## reaction CCHC* → CHC* + C* on Si-terminated HfSi(210) (axes b < c < a)
optB88-vdW//rev-vdW-DF2 results
remark: the same calculation in rev-vdW-DF2 missed its lab check
forward activation barrier from the adsorbed reactant: 1.97 eV

## the reaction CO* → C* + O* on Si-terminated tetragonal WSi2(112)
r²SCAN+rVV10//rev-vdW-DF2 results
remark: the same calculation in rev-vdW-DF2 missed its lab check; the surface itself rearranges
forward activation barrier from the adsorbed reactant: 0.74 eV
transition-state energy referenced to the vapour-phase reactant: -0.08 eV

## scission of surface-bound Ru(CO)3 into surface-bound Ru(CO)2 and CO on Ru(10-15)
rev-vdW-DF2 results
remark: this method missed its lab check
forward activation barrier from the adsorbed reactant: 0.03 eV

## Al(iPr-amd)(CH3)2* dissociation on Al/Ni-terminated NiAl(110) (forming Al(CH3)2* + iPr-amd*), iPr-amd: N,N'-diisopropylacetamidinate
optB88-vdW//rev-vdW-DF2 results
remark: the same calculation in rev-vdW-DF2 missed its lab check
forward activation barrier from the adsorbed reactant: 0.15 eV
transition-state energy referenced to the vapour-phase reactant: -0.87 eV